With DFT-HSE06, we obtain for TiSnS2Te2 (No. 44) (remark: doubtful: it includes the strain energy of another functional's geometry) a formation enthalpy of -0.6 eV atom⁻¹.